Computed values

r2SCAN meta-GGA run on hexagonal SiC (4H, P6₃mc) with 3.0×10²¹ Be atoms/cm³ occupying 6.25% of the C positions, periodic array of neutral dopants, site beside 4 Si (quasi-cubic), at the undoped r2SCAN lattice, site symmetry 3m, no spin-orbit coupling (remark: not checked against measurements; another form is close in energy, and other methods may prefer it; the valence band edge is ill-defined) finished: calculated mean energy of the third-lowest minority-spin impurity band in the gap (above the valence band edge) = 1.53 eV, calculated bottom of the third-lowest minority-spin impurity band in the gap (above the valence band edge) = 0.80 eV, calculated top of the third-lowest minority-spin impurity band in the gap (above the valence band edge) = 2.25 eV, filling of the third-lowest minority-spin impurity band in the gap = 6.0 %, share on Be of the third-lowest minority-spin impurity band in the gap = 30 %, share on Be's neighbors of the third-lowest minority-spin impurity band in the gap = 36 %